compound  space group  method  result  experimental value
Gd2S3-type Y₂O₃  Pnma, no. 62  DFT (r2SCAN)  static dielectric constant ε0 25  Y2O3 (Ia-3): static permittivity = 15 (approximate value)
Pb₂O₃  P2₁/c, no. 14  hybrid DFT (HSE06)  calculated lowest direct bandgap 2.16 eV  -